Compound & System & Functional & Remark & Core-level Mo 3d5/2 binding energy (from the Fermi level, calibrated to one measured line) [eV] & Core-level Mo 3d5/2 binding-energy shift (relative to the substrate's own line) [eV] & Initial-state part of the Mo 3d5/2 shift (relative to the substrate's own line) [eV] & Final-state (screening) part of the Mo 3d5/2 shift (relative to the substrate's own line) [eV] \\
\hline
adsorbate-free Mo(110) & surface Mo atom (bonded to 10 Mo, and to S of the adsorbate; level with the adsorbate-free surface's top heavy atom; one of 3 alike) beside reacted SOCl2 (split into S (on Mo), O (on Mo) and 2 × Cl (on Mo)), adsorbed at a surface density of 0.89 × 10¹⁴ per cm² & r2SCAN ΔSCF on r2SCAN+rVV10 geometries & other products may be lower & 227.80 & -0.09 & 0.00 & -0.09 \\